When a (100)-oriented surface of GeTe₂ (germanium ditelluride) (space group I4̄2d) (terminated by a half-occupied layer of Ge, with 2 Te beneath, from the bulk band edges) is calculated with r2SCAN+rVV10, the electron affinity is 4.5 eV.